Task: estimate the LDA result for wurtzite AlN with B on 20.8% of the cation sites (stress-free, one quasi-random Al38B10N48 cell) (remark: not checked against measurements).
Answer: cell parameter a 2.979 Å and c lattice parameter 4.781 Å

Task: estimate the LDA result for rutile TiO2 with 1 Hf for Ti in 8 formula units ((001) film at -2% biaxial strain, space group C2/m, the ideal rutile cell's axes a ≤ b) (remark: not checked against measurements).
Answer: lattice parameter along the a axis 4.495 Å, length of lattice vector b 4.495 Å, unit cell parameter c 2.996 Å, unit-cell volume per formula unit (V/Z) 30.27 Å³ and largest absolute difference between a cell angle and 90° 0.4 °

Q: What does PBEsol give for anatase TiO2 co-doped with 1 Y and 1 V on Ti sites per 8 formula units (energetically most favorable arrangement found, no external stress, Cm space group, axes of the anatase parent cell with a ≤ b) (remark: not checked against measurements; functionals give different space groups)?
A: The lattice parameter along the a axis is 3.688 Å, the length of lattice vector b is 3.823 Å, the unit cell parameter c is 10.252 Å and the unit-cell volume per formula unit (V/Z) is 36.14 Å³.

Q: What does r²SCAN+rVV10 give for Sr-substituted wurtzite ZnO (8.33% cation-site substitution) (unstressed, disorder represented by a single Zn44Sr4O48 quasirandom cell) (remark: not checked against measurements)?
A: The cell parameter a is 3.286 Å and the c lattice parameter is 5.242 Å.